Computed values

According to DFT-r2SCAN, the (10-10) facet of MgTe [No. 181] (14.2 Å thick) has a CBM depth below vacuum of 3.88 eV.
At the MACE-MPA-0 (machine-learned potential) level, Sn2SbBr [R-3m] shows an average volume per atom of 32.1 Å³/atom.
According to PBE+D3, the (11-20) surface of GeSiCSn [P3m1] (3.7 Å film) has a CBM depth below vacuum of 3.94 eV.
At the DFT-PBE level, the (010) facet of ordered YAlGe0.5Si0.5 [No. 38] (8.0 Å thick) shows a theoretical bandgap of 0.00 eV.
According to DFT-PBEsol, the (10-10) facet of ordered ZnS0.5Se0.5 [No. 186] (16.8 Å thick) has a CBM depth below vacuum of 4.03 eV.
At the DFT (LDA) level, zirconium incorporated on the hafnium sublattice in HfMoN2 [No. 187] (25% Zr substitution) (remark: doubtful: differences from other cells or methods may come from unequal k-meshes, smearings or other settings) shows a DOS within ~0.4 eV of EF of 0.540 states/eV per atom.
According to PBE+D3(BJ), Sn2PtSSe5 [No. 8] has an average volume per atom of 23.8 Å³/atom.
At the DFT-PBEsol level, the (100) facet of LaAuAl3 [No. 107] (4.4 Å thick) shows a work function φ of 4.17 eV.